Simulation summary

(2×1)-reconstructed Si(100) surface with one Si–OH and one Si–H per dimer, all Si–OH on the same side of the row, O atom (in C2HF3O2; bonded to C, and to Si of the surface) of reacted CF3COOH (inserted into a surface Si-Si bond), at a coverage of 0.85/nm² / r2SCAN ΔSCF on r2SCAN+rVV10 geometries (remark: not checked against measurements; other products may be lower) / O 1s XPS chemical shift referenced to the O atom bonded to C in the free CF3COOH molecule: -2.88 eV / initial-state component of the O 1s binding energy shift with respect to O bound to C in gaseous CF3COOH: -0.28 eV / O 1s final-state shift (screening part only) vs. C-bonded O in CF3COOH(g): -2.60 eV
4H-SiC, Li incorporated on the Si sublattice (LiSi), substitutional site 2a, coordination number 4 with C ligands, mean bond length at the site 1.88 Å / HSE06 hybrid DFT (remark: a charge may not be stable; the host's gap may be too narrow) / (+1/0) thermodynamic transition level above the valence band edge: 0.25 eV / (+1/0) thermodynamic transition level below the conduction band edge: 2.89 eV / (0/-1) thermodynamic transition level above the valence band edge: 1.11 eV / (0/-1) thermodynamic transition level below the conduction band edge: 2.03 eV / (-1/-2) thermodynamic transition level above the valence band edge: 1.50 eV / (-1/-2) thermodynamic transition level below the conduction band edge: 1.64 eV
amorphous In-Ga-O with In:Ga = 1:1, Ga atom (bonded to 4 O; 3.54 Å from the defect) at interstitial H (charge +1; as a hydroxyl; nearest metals Ga at 2.4 Å, In at 2.6 Å, Ga at 2.9 Å, In at 3.0 Å and In at 3.2 Å) / LAK on r2SCAN geometries (remark: such values missed their lab check; a learned potential made the glass) / ⁷¹Ga QCC (C_Q): -11.7 MHz
TiN(111) with a mixed O/OH termination (O:OH = 2:1) filling all sites of the next N layer, Cl atom (bonded to Mo; one of 2 alike) of intact adsorbed MoOCl4, at a coverage of 1.08/nm² / r2SCAN+rVV10 (remark: an idealized termination; a bond of the surface opens) / length of the Cl–Mo bond: 2.29 Å / height relative to the topmost heavy atom of the surface before adsorption: 4.1 Å
gaseous SiF2(NHtBu), name: (tert-butylamido)difluorosilicon / binary-encounter-Bethe (BEB) theory on Hartree-Fock orbitals with an ωB97M-V threshold (remark: not checked against measurements) / total ionization cross section at an incident electron energy of 10 eV: 0.187 Å² / total ionization cross section at an incident electron energy of 12 eV: 0.451 Å² / total ionization cross section at an incident electron energy of 15 eV: 1.28 Å² / total ionization cross section at an incident electron energy of 20 eV: 4.17 Å² / total ionization cross section at an incident electron energy of 30 eV: 9.47 Å² / total ionization cross section at an incident electron energy of 50 eV: 14.5 Å²
a-InGaZnO4 model prepared by cooling at 3 K/ps, O atom (bonded to 2 In, 1 Ga and 1 Zn at 1.87 to 2.34 Å), defect-free quenched configuration #8 / r2SCAN meta-GGA (remark: such values missed their lab check; a learned potential made the glass) / ¹⁷O quadrupolar coupling constant C_Q: 2.30 MHz / asymmetry parameter η of the electric field gradient tensor: 0.82
cod adsorbed on Al/Ir-terminated IrAl(110), cod: 1,5-cyclooctadiene / detailed balance with unit sticking on optB88-vdW//rev-vdW-DF2 (remark: the same calculation in rev-vdW-DF2 missed its lab check on binding energies) / log10(k_des/s⁻¹) at 200 °C: 1.8 / log10(k_des/s⁻¹) at 300 °C: 4.8 / log10(k_des/s⁻¹) at 400 °C: 6.9
single Rh adatom on a pseudomorphic Cu overlayer two atomic layers thick on Rh(111) / transition-state theory on PBEsol (remark: not checked against measurements; the added element's arrangement is assumed; the prefactor is assumed, and may be tenfold off; only a scale, as the barrier is under 3 kT) / single-path hopping rate in the most favourable direction at 250 °C: 9.3e+11 s⁻¹ / single-path hopping rate in the most favourable direction at 400 °C: 2.1e+12 s⁻¹